Simulation summary

Formula, Symmetry, Case, Method, Remark, Surface energy [J/m2]
CsScHf₃O₈, Cm, (201̄) face, r2SCAN meta-GGA, may be polar, 1.52
Cs2TlSc(BO3)2, P21, (101) surface, r2SCAN meta-GGA, perhaps lowered by a distortion, 0.17